Calculated properties

r²SCAN gives a (112)-oriented surface of monoclinic La2FeMoO6 (space group No. 14) an E_surf of 1.2 J/m^2. r2SCAN+rVV10 predicts that a (201)-oriented surface of tetragonal LiBa2BiO (space group No. 123) (remark: perhaps lowered by a distortion) has an E_surf of 0.5 J/m^2. r2SCAN+rVV10 gives a (213)-oriented surface of tetragonal HgGeSb2 (space group No. 122) an E_surf of 0.6 J/m^2. r²SCAN gives a (001)-oriented surface of monoclinic Ag2BiSnO6 (space group No. 5) an E_surf of 0.1 J/m^2. r²SCAN predicts that a (0001)-oriented surface of hexagonal HfZn3 (space group No. 194) has an E_surf of 1.6 J/m^2. GGA-PBEsol gives a (102)-oriented surface of tetragonal Ni2Pd3 (space group No. 129) an E_surf of 2.1 J/m^2. r²SCAN gives a (0001)-oriented surface of hexagonal Mn3SiB (space group No. 187) an E_surf of 1.4 J/m^2. r²SCAN predicts that the (102) surface of NaAlPo2 (space group I-42d) has an E_surf of 0.3 J/m^2. r²SCAN gives a (01-12)-oriented surface of rhombohedral CsHgTeO3 (space group No. 166) an E_surf of 0.2 J/m^2. r²SCAN predicts that a (11-2)-oriented surface of monoclinic Y6Mn3Ni7Ga2 (space group No. 12) (remark: perhaps lowered by a distortion) has an E_surf of 1.4 J/m^2. r²SCAN gives the (331) surface of full-Heusler Fe2NbAl (space group Fm-3m) (no spin) an E_surf of 3.3 J/m^2. r²SCAN predicts that a (10-12)-oriented surface of hexagonal LaGaAl (space group No. 191) has an E_surf of 1.0 J/m^2. r²SCAN gives a (013)-oriented surface of orthorhombic Ta20Os7Au3 (space group No. 38) an E_surf of 2.9 J/m^2. r2SCAN+rVV10 gives a (121)-oriented surface of orthorhombic CdBiAs (space group No. 24) an E_surf of 0.6 J/m^2. r²SCAN predicts that the (111) surface of Ca(BrO3)2 (space group Fdd2) has an E_surf of 0.3 J/m^2. r²SCAN gives the (110) surface of V9InSn2 (space group P4/mmm) an E_surf of 1.6 J/m^2. r²SCAN gives the (010) surface of LuScVFe3 (space group Cmc21) an E_surf of 1.8 J/m^2. r²SCAN predicts that a (10-17)-oriented surface of rhombohedral ZrTa4Mn5 (space group No. 166) (spin-restricted) has an E_surf of 3.3 J/m^2. r²SCAN predicts that the (01-15) surface of NaAgSc2Se4 (space group R-3m) has an E_surf of 0.4 J/m^2. GGA-PBEsol gives a (10-1)-oriented surface of monoclinic P3N5 (space group No. 14) an E_surf of 0.8 J/m^2. r²SCAN gives a (0001)-oriented surface of rhombohedral Al6WO12 (space group No. 148) an E_surf of 1.5 J/m^2. r²SCAN predicts that the (301) surface of TiW4Si3 (space group I4/mcm) has an E_surf of 2.6 J/m^2. r²SCAN predicts that a (11-20)-oriented surface of hexagonal BaTiS3 (space group No. 185) has an E_surf of 0.3 J/m^2. r²SCAN predicts that a (0001)-oriented surface of rhombohedral ScNi4Al3 (space group No. 166) (spin-restricted) has an E_surf of 1.8 J/m^2. r²SCAN gives a (01-12)-oriented surface of rhombohedral HfN (space group No. 166) an E_surf of 1.9 J/m^2. r²SCAN predicts that a (110)-oriented surface of tetragonal CaF2 (space group No. 136) has an E_surf of 0.6 J/m^2. In the lab, CaF2 (fluorite, Fm-3m) shows a surface energy of 0.45 J/m² (controlled cleavage). GGA-PBEsol gives a (110)-oriented surface of tetragonal LaYCo2Ru2 (space group No. 115) an E_surf of 1.7 J/m^2. r²SCAN predicts that a (110)-oriented surface of orthorhombic HfMn2B4 (space group No. 71) has an E_surf of 2.5 J/m^2. r²SCAN predicts that a (110)-oriented surface of K2PtCl6-type K2SiH6 has an E_surf of 0.2 J/m^2. r²SCAN gives the (211) surface of Ni8Pd (space group I4/mmm) an E_surf of 2.2 J/m^2. r²SCAN predicts that a (100)-oriented surface of Cu2Sb-type MnAlGe has an E_surf of 1.3 J/m^2. r²SCAN predicts that a (11-20)-oriented surface of hexagonal GdFe3B2 (space group No. 191) (remark: perhaps lowered by a distortion) has an E_surf of 1.8 J/m^2.